Calculated properties

crystal & symmetry & system & method & result \\
\hline
ZnGa2S4 & P-42m & P substituting for S, 1 in 16 & HSE06 & a-axis length 5.211 Å; lattice parameter c 5.463 Å; mean dopant-site bond length (CN = 3) 2.340 Å; change in average atomic volume 0.892 % \\
WZn₆ & Fm3̄m, No. 225 & Mg incorporated on the Zn sublattice, 1 in 24 & r2SCAN & density of electronic states g(E) within roughly 0.4 eV on either side of the Fermi level 0.486 states/eV per atom \\
MgSO4 & I-4 & (100) surface, 5.2 Å film & r2SCAN & valence band maximum below the vacuum level 8.60 eV \\
RbSnBi & P63mc & Al substituting for Sn, 1 in 8 & HSE06 & total spin moment per cell 1 Bohr magnetons; maximum site-projected spin moment 0.094 Bohr magnetons \\